| compound | symmetry | case | theory | remark | total mass-weighted distortion ΔQ (0/-1) [amu^½ Å] | largest atomic displacement between the 0 and -1 charge states [Å] |
|---|---|---|---|---|---|---|
| wurtzite AlN | P63mc | H at an interstitial site adjacent to a Zn-on-Al substitution, net magnetization 0 μB (q = 0), 1 μB (q = -1), metastable geometry for q = 0 | HSE06 | one charge is never the lowest (negative U) | 4.78 | 1.56 |